Calculated properties

NHNH adsorbed on Ru(0001) precovered with 9.8 F per nm², 1.02 nm² cell by rev-vdW-DF2 → minimum bond length from adsorbed-species nitrogen to surface ruthenium 2.08 Å, d_N–H of the adsorbed species 1.04 Å, N–N bond length in the adsorbate 1.34 Å